{"compound": "CrNi₁₂Al₃", "space_group": "P4/mmm", "method": "DFT (r2SCAN)", "net spin moment [μ_B/atom]": 0.04}
{"compound": "Sc₃CBi", "space_group": "Cmcm", "method": "DFT (r2SCAN)", "resistivity–mean free path product along the worst axis [×10⁻¹⁶ Ω m²]": 79.5}
{"compound": "BaPd2In9", "space_group": "P6/mmm", "method": "DFT (r2SCAN)", "resistivity–mean free path product along the worst axis [×10⁻¹⁶ Ω m²]": 22.7}
{"compound": "Pt7Cu2", "space_group": "P-31m", "method": "DFT (r2SCAN)", "Pt 5d orbital occupancy per atom": 9.0, "EF-referenced center of mass of the occupied Pt 5d partial DOS [eV]": -3.36, "Cu 3d orbital occupancy per atom": 9.8, "EF-referenced center of mass of the occupied Cu 3d partial DOS [eV]": -2.10}